Simulation summary

Compound; Symmetry; System; Functional; Remark; Result
ordered Hf₀.₅Zr₀.₅O₂; Pc, no. 7; vacancy–tungsten complex (v_Zr–W_Hf), ordered alloy, ground-state structure in each charge state; hybrid DFT (HSE06); "an unsure charge correction; its two charges lie on unlike sites or axes; not checked against measurements"; "pressure dependence of the (-3/-4) level above EV, d(ET − EV)/dP 13 meV/GPa; pressure coefficient of EC − ε(-3/-4) -2 meV/GPa"
rhombohedral LaAlO3; R-3c; F on O's site next to interstitial H, in its lowest form at each charge; DFT (r2SCAN); "rough, as the host's stress is far from linear; the pair may not be bound; not checked against measurements"; "pressure dependence of the (+2/0) level above EV, d(ET − EV)/dP 11 meV/GPa; pressure coefficient of EC − ε(+2/0) -17 meV/GPa"
alpha-quartz SiO₂; -; hydrogen in an interstitial position, most stable geometry for each charge state; hybrid DFT (HSE06); "energies and stresses disagree on it; not checked against measurements"; "pressure dependence of the (+1/-1) level above EV, d(ET − EV)/dP 64 meV/GPa; pressure coefficient of EC − ε(+1/-1) 41 meV/GPa"
α-quartz GeO₂; -; hydrogen–fluorine complex (Hᵢ–F_O), most stable geometry for each charge state; hybrid DFT (HSE06); "the pair may not be bound; energies and stresses disagree on it; not checked against measurements"; "pressure dependence of the (+2/0) level above EV, d(ET − EV)/dP 58 meV/GPa; pressure coefficient of EC − ε(+2/0) -2 meV/GPa"